Simulation summary

Within r2SCAN, BaSnO3 in C2/c is found to have a shortest distance between two atoms of 1.996 Å.
CoHfNbSi2 in C2/m was studied in r2SCAN, where its shortest distance between two atoms equals 2.214 Å.
CrPtNi3 in C2/m was studied in r2SCAN, where its shortest distance between two atoms equals 2.272 Å.
Pt3Sn4 in C2/m was studied in r2SCAN, where its shortest distance between two atoms equals 2.642 Å.